According to WC, SrHgAsH (P3m1) has a theoretical band gap E_g of 0.4 eV.
According to DFT-r2SCAN, TiPdAl (P6_3/mmc) has a lattice parameter a of 4.453 Å, a lattice constant c of 5.315 Å, a volumetric mass density of 6.596 g/cm^3 and an average distance from each atom to its closest neighbor of 2.600 Å.